CoCp(CO)2 adsorbed on fluorinated monoclinic HfO2(-111), with 18.3 F per nm², coverage 0.76 per nm², intact by RPBE-D3//r2SCAN+rVV10 (remark: not checked against measurements; the surface is metastable, as it has a lower form; a bond of the surface opens) -> adsorption energy, defined as E(adsorbate/surface) − E(surface) − E(free adsorbate) -0.52 eV
NH3 adsorbed at the bare (110) facet of GaSb, coverage 0.63 per nm², intact by r2SCAN+rVV10 in VASP (remark: this method missed its lab check) -> adsorption energy, defined as E(adsorbate/surface) − E(surface) − E(free adsorbate) -1.21 eV
SiMe3(NHSiMe3) adsorbed on amorphous Al2O3 with 7.2 OH per nm², coverage 0.45 per nm², intact by RPBE-D3//r2SCAN+rVV10 (remark: not checked against measurements; one small patch, and a learned potential made the glass; the surface is metastable, as it has a lower form) -> adsorption energy, defined as E(adsorbate/surface) − E(surface) − E(free adsorbate) -1.06 eV
AlMe3 adsorbed on β-Si3N4(10-10) with 4.5 NH2 and 4.5 NH per nm², coverage 0.76 per nm², intact by RPA@PBEsol//r2SCAN+rVV10 (remark: not checked against measurements; counts from the monomer, though the vapour can be largely dimers) -> adsorption energy, defined as E(adsorbate/surface) − E(surface) − E(free adsorbate) -1.39 eV
trimethylindium adsorbed on clean TiN(100), coverage 0.86 per nm², intact by r2SCAN+rVV10 (remark: this method missed its lab check) -> adsorption energy, defined as E(adsorbate/surface) − E(surface) − E(free adsorbate) -1.48 eV
SiCl4 at the H-terminated 4H-SiC(0001) surface, one H atom per topmost Si, coverage 1.02 per nm², intact by CCSD(T)-corrected RPA+rSE//r2SCAN+rVV10 (remark: not checked against measurements; the cluster correction is less sure than usual) -> adsorption energy, defined as E(adsorbate/surface) − E(surface) − E(free adsorbate) -0.26 eV
Ir(EtCp)(CO)2 adsorbed on Ir(111) by RPBE//rev-vdW-DF2 (remark: the same calculation in rev-vdW-DF2 missed its lab check) -> energy of adsorption (negative = exothermic) -1.08 eV, ΔEf [Ir(s), CH4(g), H2O(g), H2(g) reference] 11.09 eV
H2S adsorbed on fluorinated rutile GeO2(110), with 5.6 terminal F and 5.6 bridging F per nm², coverage 0.93 per nm², intact by r2SCAN+rVV10 (remark: not checked against measurements; depends on the slab's thickness) -> adsorption energy, defined as E(adsorbate/surface) − E(surface) − E(free adsorbate) -0.31 eV
Al(CH3)3 adsorbed on Al-terminated θ-CuAl2(001) precovered with 4.1 CH3 per nm², 1.46 nm² cell by RPBE//rev-vdW-DF2 (remark: the same calculation in rev-vdW-DF2 missed its lab check on clean surfaces; the surface itself rearranges) -> energy of adsorption (negative = exothermic) 0.09 eV, shift in adsorption energy vs. the clean surface (positive if weaker) 0.30 eV
HfCl4 adsorbate on θ-TaN(0001) with 100% NH occupancy of the next N layer sites, coverage 1.12 per nm², intact by vdW-DF2 (remark: not checked against measurements; an idealized termination) -> adsorption energy, defined as E(adsorbate/surface) − E(surface) − E(free adsorbate) -0.42 eV
H2S on clean Ni(111), coverage 1.20 per nm², intact by rev-vdW-DF2 (remark: the same calculation in r2SCAN+rVV10 missed its lab check; at best metastable, as a reacted form is lower in r2SCAN+rVV10) -> adsorption energy, defined as E(adsorbate/surface) − E(surface) − E(free adsorbate) -0.81 eV
MoF4 adsorbed on Mo/N-terminated β-Mo2N(001) by RPBE//rev-vdW-DF2 (remark: the same calculation in rev-vdW-DF2 missed its lab check) -> energy of adsorption (negative = exothermic) -3.66 eV, formation energy with Mo(s), HF(g) and H2(g) as reference states -3.69 eV
SiH4 on the (0001) surface of cobalt by rev-vdW-DF2 (remark: this method missed its lab check; some starts fell apart, so it may be short-lived) -> energy of adsorption (negative = exothermic) -1.90 eV
atomic F adsorbed on Si-terminated tetragonal MoSi2(112) precovered with 9.7 F per nm², 1.24 nm² cell by r2SCAN+rVV10//rev-vdW-DF2 (remark: the same calculation in rev-vdW-DF2 missed its lab check on clean surfaces; the surface itself rearranges; may include a further rebuilding of the surface) -> energy of adsorption (negative = exothermic) -4.57 eV, shift in adsorption energy vs. the clean surface (positive if weaker) 0.97 eV
Cl2 adsorbed on Si(100)-(2×1), with one Cl on each dimer atom, coverage 0.85 per nm², intact by r2SCAN+rVV10 (remark: not checked against measurements; at best metastable, as a reacted form is lower in r2SCAN+rVV10) -> adsorption energy, defined as E(adsorbate/surface) − E(surface) − E(free adsorbate) -0.18 eV
Al(NMe2)3 adsorbed on hydroxylated monoclinic ZrO2(-111), with 4.5 bridging OH per nm², coverage 0.75 per nm², intact by ωB97M-V//r2SCAN+rVV10 (remark: not checked against measurements; counts from the monomer, though the vapour can be largely dimers; a bond of the surface opens) -> adsorption energy, defined as E(adsorbate/surface) − E(surface) − E(free adsorbate) -3.58 eV
acetone adsorbed on hydroxylated anatase TiO2(001), with 4.7 terminal OH per nm², coverage 0.78 per nm², intact by r2SCAN+rVV10 (remark: not checked against measurements; the real surface's reconstruction is left out; at best metastable, as a reacted form is lower in r2SCAN+rVV10) -> adsorption energy, defined as E(adsorbate/surface) − E(surface) − E(free adsorbate) -0.79 eV
CF3 adsorbed on bare Ge(100), with buckled dimers (p(2×2)), coverage 0.78 per nm², intact by ωB97M-V//r2SCAN+rVV10 (remark: the same calculation in r2SCAN+rVV10 missed its lab check) -> adsorption energy, defined as E(adsorbate/surface) − E(surface) − E(free adsorbate) -2.57 eV
Cl adatom on Si-terminated TaSi2(10-12) by RPBE//rev-vdW-DF2 (remark: the same calculation in rev-vdW-DF2 missed its lab check) -> energy of adsorption (negative = exothermic) -3.11 eV, formation energy referenced to gas-phase HCl and H2 -0.91 eV
WCl6 adsorbed on Si-terminated tetragonal WSi2(112) precovered with 18.5 W per nm², 1.24 nm² cell by RPBE//rev-vdW-DF2 (remark: the same calculation in rev-vdW-DF2 missed its lab check on clean surfaces; an adsorbed state may be short-lived; it may split as it lands; the layer is metastable) -> energy of adsorption (negative = exothermic) -4.04 eV
MgCp2 adsorbed on α-quartz SiO2(0001) with 9.7 geminal silanols per nm², coverage 0.70 per nm², intact by HSE06-D3//r2SCAN+rVV10 (remark: the same calculation in r2SCAN+rVV10 missed its lab check) -> adsorption energy, defined as E(adsorbate/surface) − E(surface) − E(free adsorbate) -0.48 eV
Zn-precovered Mo(110) (14.3 Zn per nm²) with adsorbed MoO2Cl2, 1.12 nm² cell by RPBE//rev-vdW-DF2 (remark: the same calculation in rev-vdW-DF2 missed its lab check on clean surfaces) -> energy of adsorption (negative = exothermic) 0.04 eV
Ru(C2H5)Cp(CO)2 adsorbed on Ru(0001) precovered with 10.1 O per nm², 1.59 nm² cell by optB88-vdW//rev-vdW-DF2 (remark: the same calculation in rev-vdW-DF2 missed its lab check on clean surfaces) -> energy of adsorption (negative = exothermic) -1.17 eV, shift in adsorption energy vs. the clean surface (positive if weaker) 1.47 eV
TMSCl adsorbed on the clean Pt(111) surface, coverage 0.94 per nm², intact by r2SCAN+rVV10 (remark: this method missed its lab check; at best metastable, as a reacted form is lower in r2SCAN+rVV10) -> adsorption energy, defined as E(adsorbate/surface) − E(surface) − E(free adsorbate) -0.80 eV